- bare Ru(0001) versus amorphous HfO2 with 6.7 OH per nm², initial uptake of tetrakis(dimethylamido)hafnium after the inhibitor butylamine (100 Pa; a layer with a one-molecule gap in each cell wherever it stays), precursor at 10 Pa: transition-state theory on r2SCAN+rVV10 (no better than guessing on published processes) (remark: this method missed its lab check on sticking probabilities; first steps on ideal surfaces, not a film's selectivity; one patch of a glass that a learned potential made; this approach missed its lab check on selectivity) decadic logarithm of the uptake rate ratio r(Ru(0001))/r(HfO2) at 150 °C 0.0
- polar orthorhombic (Pca21) HfO2 with Y on 12.5% of the cation sites and F on 6.25% of the anion sites, stress-free, one quasi-random Hf28Y4O60F4 cell: r2SCAN+rVV10 (remark: not checked against measurements) cell parameter a 5.258 Å, lattice parameter b 5.064 Å, c-axis lattice constant 5.100 Å
- H interstitial in low-density amorphous InGaZnO4 (5.24 g/cm³), N = 168 atoms, sample 4, EF − E_CBM = 0, with respect to ½H2: DFT-HSE06 (remark: a learned potential made the glass; the activation energy is too high, to judge by measurements) E_f + Em (lowest formation energy, long-range migration barrier), q = +1 0.37 eV
- the aqueous cleavage of the Si-O bond of SiF3-OH by H3PO4, 3 further explicit waters, etchant at 1 mol/L, associative path: ωB97M-V/C-PCM//B3LYP-D4 (remark: this method missed its lab check; the vibrations don't confirm a saddle) ΔG_TS1 relative to the sum of the isolated reactants (Si–O bond making, T = 25 °C) 23.4 kJ/mol
- polar orthorhombic HfO2 (space group Pca2_1) with 6.25% of the cations replaced by Al and 6.25% by Nb, stress-free, Hf28Al2Nb2O64 SQS supercell, one configuration: DFT-HSE06 mean static relative permittivity at constant strain 22.8, long-axis (a) static dielectric constant, strain-clamped 18.8, ε22^S (static) 24.9, static k value along the polar c axis at fixed strain 24.6
- amorphous Si3N4 with 4.3 NH2 and 4.3 NH per nm², (cyclopentadienyl)trimethoxohafnium adsorbed on a full inhibitor layer of acetic acid (bound by AcOH + NH2* → C2H3O2* + NH3; 4.3 per nm²), 1.16 nm² cell, gas at 10 Pa: transition-state theory on optB88-vdW//r2SCAN+rVV10 (remark: not checked against measurements; one patch of a glass that a learned potential made; the slab has a lower form; with estimated vibrations) base-10 logarithm of the equilibrium fractional coverage of the intact adsorbate at 250 °C, without reactions -11.0
- gas-phase reaction Ga(OEt)3 → GaH(OEt)2 + MeCHO: transition-state theory on ωB97M(2)//PBE0-D3(BJ) (remark: not checked against measurements) log10[k∞(200 °C)/s⁻¹] -3.8, log10[k∞(300 °C)/s⁻¹] -0.7, log10[k∞(400 °C)/s⁻¹] 1.5
- wurtzite AlN, Mn_Al center, charge state +2, 2 unpaired electrons, free-carrier scattering neglected, directionally averaged: PBEsol (partly with r2SCAN force constants) + T-matrix and Boltzmann transport (remark: the same calculation in r2SCAN missed its lab check on dopants that give free carriers; the defect's scattering is probably a little low; leaves out scattering by the defect's spin or reorientation) critical defect concentration for a 10% drop in κL at room temperature 9.4e+18 per cm³, critical defect concentration for a 50% drop in κL at room temperature 1.3e+20 per cm³
- wet chemical oxidation of the Si-Sn bond in SiGeSn (cluster model SiH2(OH)-SnH3) by HO2⁻ in water, multistep oxidation in 1 M etchant with 3 extra explicit solvent waters: ωB97M-V/SMD//B3LYP-D4 (remark: this method missed its lab check) Gibbs energy change ΔG for forming the prereaction complex from the separated reactants at 25 °C -13.3 kJ/mol, ΔG_TS1 relative to the sum of the isolated reactants (Si–O bond making, T = 25 °C) 18.4 kJ/mol, ΔG(INT1, adduct) at 25 °C relative to separated reactants -8.2 kJ/mol, G_rel(TS2) at 25 °C (Si–Sn bond rupture, isolated reactants = 0) 3.7 kJ/mol, Gibbs energy of the 2nd intermediate with respect to the infinitely separated reactants at 25 °C (bond ruptured, new group attached to the centre) -47.9 kJ/mol, Gibbs energy of the third transition state relative to the separated reactants (Sn-O forms and O-O breaks, 25 °C) -8.0 kJ/mol
- bismuth niobium sulfide (Bi2Nb3S6) (space group P6_3/mcm, #193), r2SCAN-optimized geometry: r2SCAN+SOC + Boltzmann transport with a constant relaxation time (remark: the same calculation in r2SCAN missed its lab check on Hall coefficients for a constant mean free path) low-field Hall coefficient R0 for H ∥ a at T = 295 K 12.8 ×10⁻¹⁰ m³/C, low-field ordinary Hall coefficient RH at 295 K for B ∥ c 16.3 ×10⁻¹⁰ m³/C, 295 K ordinary Hall coeff. (low field, avg. over directions, − for electrons, + for holes) 14.0 ×10⁻¹⁰ m³/C
- the reaction Si2H6* + I* → SiH3SiH2* + HI* on Si-terminated Mo3Si(110): optB88-vdW//rev-vdW-DF2 (remark: the same calculation in rev-vdW-DF2 missed its lab check; an adsorbate has partly split) energy barrier measured from the isolated adsorbed reactants 1.45 eV
- reaction Ga(OH)2(H2O)-AsH2 + CH3COOH (aq, Ga-As cleavage, GaAs cluster model), plus 3 explicit H2O, etchant conc. 1 M, route beginning with attachment of the incoming group to the metal: ωB97M-V/SMD//B3LYP-D4 (remark: this method missed its lab check; a lower path may exist; the metal has fewer neighbors than in many solids, so may react far more easily than its film; the metal may hold too few waters; ωB97M-V's barriers on metals are below measured ones) gas-phase electronic component of the free-energy barrier at 25 °C 201.2 kJ/mol, continuum solvation contribution to the Gibbs energy of activation at 25 °C -103.1 kJ/mol, ZPE contribution to ΔG‡ at 25 °C -9.2 kJ/mol, thermal enthalpy contribution to ΔG‡ at 25 °C -2.6 kJ/mol, activation entropy term −TΔS‡ at 25 °C 8.1 kJ/mol